Simulation summary

r2SCAN+rVV10 predicts that the ligand transfer F* + SiCl4 → Cl* + SiFCl3, which hands Cl to a top Si atom (originally bonded to 3 O and 1 F) on amorphous-phase SiO$_2$, θ(F) = 4.1 nm⁻² (1.45 nm² surface cell) (remark: this method missed its lab check on barriers; one patch of a glass that a learned potential made) has an activation barrier (from the adsorbed state) of 2.13 eV, a transition-state energy (relative to the separated reactants) of 1.60 eV, a reverse barrier (from the adsorbed products) of 1.74 eV and an overall barrier (largest rise from any state to a later one, desorption included) of 2.13 eV.

HSE06-D3(BJ)//r2SCAN+rVV10 predicts that the reaction GaCl3(g) + H* → GaCl2* + HCl(g) (exchange with a surface group; the two bonds swap partners) at a surface Si atom on H-covered Si(111) (1.15 nm² cell) (remark: not checked against measurements) has an activation barrier (from the adsorbed state) of 1.33 eV, a transition-state energy (relative to the separated reactants) of 0.60 eV, a reverse barrier (from the adsorbed products) of 0.94 eV and an overall barrier (largest rise from any state to a later one, desorption included) of 1.33 eV.